First-principles data

PbMg₃F₈ (Pm3̄m)
functional: PBEsol+D3
electron effective mass: 0.74 m₀